a free-standing (100) film of 6 cation layers cut from antipolar orthorhombic (Pbca) ZrO2, indexed on a 10.1 × 5.3 × 5.1 Å cell, with 1 HCl taken up on each face per 27 Å² cell by r²SCAN on r²SCAN+rVV10 geometries (remark: not checked against measurements; sensitive to the arrangement of H) → unsigned vacuum potential jump ΔV_vac between opposite faces 0.00 eV
gaseous InMe3(py), name: trimethyl(pyridine)indium by binary-encounter-Bethe (BEB) theory on Hartree-Fock orbitals with an ωB97M-V threshold (remark: not checked against measurements) → total ionisation cross section σ_ion for 70 eV electrons 25.2 Å², total ionisation cross section σ_ion for 100 eV electrons 24.6 Å², total ionisation cross section σ_ion for 200 eV electrons 19.7 Å², total ionisation cross section σ_ion for 500 eV electrons 11.7 Å², total ionisation cross section σ_ion for 1000 eV electrons 7.16 Å²
rocksalt MgO, (111) film at 0% biaxial strain, space group Fm-3m, pseudocubic axes a ≤ b ≤ c, single domain at 0 K and fixed strain by DFT (LDA) (remark: not checked against measurements; r2SCAN+rVV10 misses the rise in permittivity seen in real (Be,Mg)O films) → secant permittivity along the film normal between ±1 MV/cm 9.42, out-of-plane induced polarization at 1 MV/cm 0.75 μC cm⁻², out-of-plane W_st at 1 MV/cm 0.37 J/cm³
amorphous Ga-Zn mixed oxide with a molar Ga-to-Zn ratio of 5:1, O atom (bonded to 3 Ga; to 4 Ga without the defect; 2.73 Å from the defect) at an O vacancy (charge +2; the missing O was bonded to 3 Ga and 1 Zn; nearest metals Ga at 2.1 Å, Ga at 2.3 Å, Ga at 2.8 Å, Zn at 2.9 Å and Ga at 3.1 Å) by HSE06 on r²SCAN geometries (remark: such values missed their lab check; a learned potential made the glass; includes a lasting rearrangement of the glass) → ¹⁷O quadrupole coupling C_Q (eQV_zz/h) 2.69 MHz
gas-phase reaction GaMe → Ga + Me by PBE0-D3(BJ) → d(Ga-C) to the leaving ligand in the reactant 2.027 angstrom, overall Wiberg-Mayer bond order between the leaving ligand and the rest of the complex 0.92, relaxed force constant (1/compliance constant) of the scissile bond 171 N/m, net charge on the dissociating ligand in the undissociated reactant from Bader analysis -0.52 e, vertical electronic dissociation energy (unrelaxed fragments) 304 kJ mol⁻¹
α-aluminum oxide, sulfur-on-oxygen substitution (S_O), net magnetization 1 μB (q = +3), 0 μB (q = +2), metastable geometry for q = +2 by hybrid DFT (HSE06) (remark: it has rearranged away from the named sites; one charge is never the lowest (negative U); such values missed their lab check) → reorganization energy in charge state +3, from the optimized geometry of charge state +2 1.80 eV, reorganization energy in charge state +2, from the optimized geometry of charge state +3 2.82 eV
cyclo[CH2CH2CHCHCH] adsorbed on Al-terminated Al3Ti(110) by RPBE//rev-vdW-DF2 (remark: the same calculation in rev-vdW-DF2 missed its lab check) → reaction energy of formation from gaseous CH4 and gaseous H2 6.01 eV
bare TiN(100), bis(ethylcyclopentadienyl)ruthenium adsorbed on a full inhibitor layer of acetic acid (bound by AcOH → C2H3O2* + ½ H2; 5.6 per nm²), less one molecule per cell,, 1.78 nm² cell, gas at 10 Pa by transition-state theory on rev-vdW-DF2//r²SCAN+rVV10 (remark: not checked against measurements; its electronic state is in doubt; with estimated vibrations) → log10(θ) at adsorption-desorption equilibrium for the intact molecule, 250 °C, reactions ignored -5.0